{"formula": "wurtzite GaN", "case": "Va_N-Va_Ga associate, overall spin moment 1 μB when the defect charge is -1, 0 μB when it is -2", "xc": "DD-r²SCAN", "remark": "from an extrapolated curve; such barriers missed their lab check, and real ones can be far lower", "classical barrier to hole trapping by the defect in charge state -2, from configuration-coordinate curves [eV]": 1.24}
{"formula": "β-Si3N4", "case": "Va_N-Mg_Si associate, N site with 3 Si ligands, mean bond length 1.73 Å, net spin moment 1 μB when the charge is 0 and 0 μB when it is -1", "xc": "DFT-HSE06", "remark": "one charge is never the lowest (negative U); the carrier changes its orbital on the way; such barriers missed their lab check, and real ones can be far lower", "classical barrier for electron capture at charge state 0 (configuration-coordinate diagram) [eV]": 1.85}
{"formula": "4H-SiC", "sg": "P63mc", "case": "interstitial C, net spin 1 μB at charge +1 and 2 μB at charge 0", "xc": "DFT-r2SCAN", "remark": "the spin is unsure; from an extrapolated curve; such barriers missed their lab check, and real ones can be far lower", "classical barrier for electron capture at charge state +1 (configuration-coordinate diagram) [eV]": 0.63}
{"formula": "monoclinic HfO2", "sg": "P21/c", "case": "Ni on Hf's site, net spin 1 μB at charge -1 and 2 μB at charge -2", "xc": "DD-r²SCAN", "remark": "the spin is unsure; the host also self-traps holes; from an extrapolated curve; such barriers missed their lab check, and real ones can be far lower", "classical barrier to hole trapping by the defect in charge state -2, from configuration-coordinate curves [eV]": 0.13}
{"formula": "diamond cubic Si", "sg": "#227", "case": "Au_i defect, overall spin moment 0 μB when the defect charge is +1, 1 μB when it is 0", "xc": "DD-r²SCAN", "remark": "one charge is never the lowest (negative U); one vibration describes it poorly; from an extrapolated curve; such barriers missed their lab check, and real ones can be far lower", "classical barrier for electron capture at charge state +1 (configuration-coordinate diagram) [eV]": 0.02, "Marcus activation energy for electron capture by the defect in charge state +1 [eV]": 0.00}
{"formula": "InGaZnO4", "sg": "#10", "case": "Va_In defect, with an ordered cation distribution, In sublattice site surrounded by 6 O at 2.19 Å on average, net spin moment 1 μB when the charge is 0 and 2 μB when it is -1, in a metastable geometry when it is 0", "xc": "DFT-HSE06", "remark": "may be a broken-symmetry spin state; one charge is never the lowest (negative U); the carrier changes its orbital on the way; from an extrapolated curve; such barriers missed their lab check, and real ones can be far lower", "classical barrier to hole trapping by the defect in charge state -1, from configuration-coordinate curves [eV]": 0.07, "Marcus-theory energy barrier to hole capture, initial charge -1 [eV]": 0.07}
{"formula": "zinc-blende GaAs", "case": "Va_Ga defect, overall spin moment 2 μB when the defect charge is -1, 1 μB when it is -2", "xc": "DFT-r2SCAN", "remark": "the carrier changes its orbital on the way; from an extrapolated curve; such barriers missed their lab check, and real ones can be far lower", "classical barrier to hole trapping by the defect in charge state -2, from configuration-coordinate curves [eV]": 0.38}
{"formula": "baddeleyite (ZrO2)", "case": "Rh_Zr defect, overall spin moment 1 μB when the defect charge is -2, 0 μB when it is -3", "xc": "HISS", "remark": "one charge is never the lowest (negative U); such barriers missed their lab check, and real ones can be far lower", "classical barrier for electron capture at charge state -2 (configuration-coordinate diagram) [eV]": 0.04, "Marcus activation energy for electron capture by the defect in charge state -2 [eV]": 0.03}
{"formula": "wurtzite AlN", "sg": "P63mc", "case": "Ge on Al's site, net spin 0 μB at charge +1 and 1 μB at charge 0", "xc": "DFT-r2SCAN", "remark": "one charge is never the lowest (negative U); such barriers missed their lab check, and real ones can be far lower", "classical barrier to hole trapping by the defect in charge state 0, from configuration-coordinate curves [eV]": 2.10}
{"formula": "beta-Ga2O3", "case": "C_i defect, M_tot = 1 μ_B at q = +3, M_tot = 0 μ_B at q = +2, metastable state at q = +3", "xc": "DD-r²SCAN", "remark": "one charge is never the lowest (negative U); one vibration describes it poorly; the host also self-traps holes; such barriers missed their lab check, and real ones can be far lower", "classical barrier to hole trapping by the defect in charge state +2, from configuration-coordinate curves [eV]": 0.02, "Marcus-theory energy barrier to hole capture, initial charge +2 [eV]": 0.04}
{"formula": "α-quartz SiO2", "case": "As_O defect, overall spin moment 0 μB when the defect charge is +1, 1 μB when it is 0", "xc": "DFT-r2SCAN", "remark": "the spin is unsure; a lower state was found; from an extrapolated curve; such barriers missed their lab check, and real ones can be far lower", "classical barrier for electron capture at charge state +1 (configuration-coordinate diagram) [eV]": 2.32}
{"formula": "zinc-blende InP", "case": "Ga_P defect, overall spin moment 3 μB when the defect charge is +1, 2 μB when it is 0", "xc": "DFT-HSE06", "remark": "the same atoms are lower as another defect; the spin is unsure; from an extrapolated curve; such barriers missed their lab check, and real ones can be far lower", "classical barrier for electron capture at charge state +1 (configuration-coordinate diagram) [eV]": 0.22}
{"formula": "α-Al2O3", "case": "P_Al defect, overall spin moment 1 μB when the defect charge is -1, 0 μB when it is -2", "xc": "HISS", "remark": "such barriers missed their lab check, and real ones can be far lower", "classical barrier for electron capture at charge state -1 (configuration-coordinate diagram) [eV]": 0.15, "Marcus activation energy for electron capture by the defect in charge state -1 [eV]": 0.05}
{"formula": "zinc-blende SiGe", "case": "Co_Si defect, alloy with ordered site occupancy, spin-only moment 2 μ_B at charge state -1, 3 μ_B at charge state -2", "xc": "DFT-r2SCAN", "remark": "such barriers missed their lab check, and real ones can be far lower", "classical barrier for electron capture at charge state -1 (configuration-coordinate diagram) [eV]": 0.04, "Marcus activation energy for electron capture by the defect in charge state -1 [eV]": 0.06, "Marcus-theory energy barrier to hole capture, initial charge -2 [eV]": 0.96}
{"formula": "Si2N2O", "sg": "#36", "case": "Va_Si defect, overall spin moment 1 μB when the defect charge is +1, 0 μB when it is 0", "xc": "DFT-HSE06", "remark": "such barriers missed their lab check, and real ones can be far lower", "classical barrier to hole trapping by the defect in charge state 0, from configuration-coordinate curves [eV]": 0.03, "Marcus-theory energy barrier to hole capture, initial charge 0 [eV]": 0.01}